In the lab, Pt (Fm-3m) shows a plasma energy of 6.6 eV (300 K, infrared Drude fit). Calculations on Pt in Fm-3m with LDA yield a Drude plasma energy (mean over directions) of 9.066 eV and a resistivity times mean free path, ρλ (mean over directions) of 3.393 10⁻¹⁶ Ω m².